Calculated properties

r2SCAN gives NiAl (CsCl prototype), Σ5 (310)[001] symmetric tilt GB, W on Ni site (solute on the Ni site 1.2 Å away from the interface plane, boundary area of 0.78 nm² per solute atom) (remark: not checked against measurements) a solute segregation energy, referenced to a substitutional site in bulk NiAl (negative values favour segregation) of -0.45 eV. r2SCAN+rVV10 gives interfacial Mn replacing Al in the CSL-matched interface of NiAl(110) with a two-layer graphene stack (solute on the most open Al site, 1.04 nm² per solute atom, 9:20 surface-cell match, 30° rotation, graphene strain 0.8% and -1.2%) (remark: not checked against measurements; an idealized interface, with no sites tried inside the graphene) a solute segregation energy, referenced to a substitutional site in bulk NiAl (negative values favour segregation) of 0.06 eV.